ordered Ga$_{0.5}$Al$_{0.5}$As (space group P3m1, No. 156), Sn$_{Ga}$ defect (site 3 of 3), 1 in 9
functional: DFT (r2SCAN)
remark: doubtful
M$_{tot}$ per cell: 0.249 Bohr magnetons
maximum local spin moment: 0.032 Bohr magnetons

TiO$_2$-II, V$_{Ti}^{0}$ defect, 24-atom cell
functional: r²SCAN+rVV10
M$_{tot}$ per cell: 4 Bohr magnetons
maximum local spin moment: 0.716 Bohr magnetons

Mg2 O8 Pd3 (space group P6$_3$mc, No. 186), Cu$_{Pd}$ defect, 1 in 6
functional: PBEsol0
remark: doubtful
M$_{tot}$ per cell: 1 Bohr magnetons
maximum local spin moment: 0.617 Bohr magnetons

WMo3S8 (space group Imm2), Fe substituting for Mo (site 1 of 2), 1 in 6
functional: r²SCAN+rVV10
M$_{tot}$ per cell: 2 Bohr magnetons
maximum local spin moment: 2.289 Bohr magnetons

Mn1 O1 (space group R-3m, No. 166), V$_{Mn}^{0}$ defect, under +4.5% of biaxial strain in the (0001) plane, 32-atom cell
functional: DFT (r2SCAN)
M$_{tot}$ per cell: 3 Bohr magnetons
maximum local spin moment: 4.125 Bohr magnetons

Br3 Cl3 Rb2 Sn1 (space group Fmm2, No. 42), Cl$_{i}^{0}$ defect, 36-atom cell
functional: r²SCAN+rVV10
M$_{tot}$ per cell: 1 Bohr magnetons
maximum local spin moment: 0.470 Bohr magnetons

KHgAs (space group P63/mmc), Sn substituting for As, 12.5% Sn
functional: DFT (PBEsol)
remark: doubtful: the moment doesn't fit the electron count, so bands are partly filled on this k-mesh
M$_{tot}$ per cell: 0.759 Bohr magnetons
maximum local spin moment: 0.079 Bohr magnetons

ordered Hf$_{0.75}$Zr$_{0.25}$O$_2$ (space group Amm2, No. 38), Nb$_{Hf}$ defect (site 1 of 2), 1 in 6
functional: DFT (PBEsol)
M$_{tot}$ per cell: 0.999 Bohr magnetons

Cd1 Mg1 O3 Zn1 (space group Cm, No. 8), Ag$_{Cd}$ defect (site 1 of 2), 25% Ag
functional: DFT (LDA)
M$_{tot}$ per cell: 1 Bohr magnetons
maximum local spin moment: 0.309 Bohr magnetons

ordered In$_{0.5}$Al$_{0.5}$Sb (space group R3m, No. 160), V$_{Al}^{0}$ defect, 28-atom cell
functional: DFT (r2SCAN)
remark: doubtful: the moment doesn't fit the electron count, so bands are partly filled on this k-mesh
M$_{tot}$ per cell: 1.495 Bohr magnetons
maximum local spin moment: 0.111 Bohr magnetons

Ge2 Hf1 O8 Ti1 (space group I-4m2, No. 119), Sb$_{Ge}$ defect (site 1 of 2), 1 in 4
functional: DFT (LDA)
remark: doubtful
M$_{tot}$ per cell: 0.108 Bohr magnetons
maximum local spin moment: 0.019 Bohr magnetons

Pb2HfTiO6 (space group R3m), Ag substituting for Pb (site 2 of 2), 25% Ag
functional: DFT (PBEsol)
M$_{tot}$ per cell: 0.997 Bohr magnetons
maximum local spin moment: 0.323 Bohr magnetons

Li4BaSe2I2 (space group P4/mmm), Cl substituting for Se, 12.5% Cl
functional: DFT (PBEsol)
remark: doubtful
M$_{tot}$ per cell: 0.015 Bohr magnetons
maximum local spin moment: 0.001 Bohr magnetons

Ni3 O6 Te1 (space group R3, No. 146), Ga$_{Ni}$ defect (site 3 of 3), 1 in 12
functional: r²SCAN+rVV10
remark: doubtful: the moment doesn't fit the electron count, so bands are partly filled on this k-mesh
M$_{tot}$ per cell: 5.519 Bohr magnetons
maximum local spin moment: 1.632 Bohr magnetons

Hf3 S5 Se3 Zr1 (space group Pm, No. 6), V$_{S}^{0}$ defect (site 2 of 5), 24-atom cell
functional: PBE+D3(BJ)
remark: doubtful: the moment doesn't fit the electron count, so bands are partly filled on this k-mesh
M$_{tot}$ per cell: 1.547 Bohr magnetons
maximum local spin moment: 0.186 Bohr magnetons

dolomite-type SrB$_2$SnO$_6$, In$_{Sn}$ defect, 1 in 4
functional: DFT (PBE)
M$_{tot}$ per cell: 1 Bohr magnetons
maximum local spin moment: 0.054 Bohr magnetons